First-principles data

With PET-OMat-S (machine-learned potential), we obtain for Ca substituting for Sr (site 1 of 2) in BaSr3Ti4O12 (P4/mmm) (1 in 6) a substitution energy of 0.3 eV.
Calculations on Pd2PtMg3 (P4/mmm) with r2SCAN meta-GGA yield a volume of 16 Å³/atom.